Calculated properties

Ca4PdPtAu2P4 (Imm2, No. 44) by r2SCAN → highest Gamma-point phonon wavenumber of the calculated cell 360.3 cm^-1, ΔH_mix relative to Ca2PdAuP2 (P-6m2) and Ca2PtAuP2 (P-6m2) -1.652 meV per atom
ScSbGa2O6 (Pcc2, No. 27) by PBEsol → highest Gamma-point phonon wavenumber of the calculated cell 720.2 cm^-1
CaCu2Se2 (C2/m) by r2SCAN → highest Gamma-point phonon wavenumber of the calculated cell 221.3 cm^-1
InAl2GaP3As (Amm2, No. 38) by GFN1-xTB (tight binding) → highest Gamma-point phonon wavenumber of the calculated cell 383.2 cm^-1, ΔH_mix relative to InGa3P3As (Amm2) and InAl3P3As (Amm2) -31.74 meV per atom